Computed values

Crystal & Symmetry & Method & Shear modulus [GPa] & Young's modulus [GPa] \\
\hline
wurtzite-derived Mg2SbN3 & Cmc21, orthorhombic & r²SCAN+rVV10 & 64 & 164 \\
C8 Cu1 Ge4 Se8 Ta16 & R3m, rhombohedral & r²SCAN & 46 & 122 \\